We ran RPBE on Cu2Ag2In3Sn [Pmm2] (remark: doubtful: it includes the strain energy of another functional's geometry) and found that its ΔH<sub>mix</sub> relative to Cu<sub>4</sub>In<sub>3</sub>Sn (Pmm2) and Ag<sub>4</sub>In<sub>3</sub>Sn (Pmm2) is 26.81 meV/atom.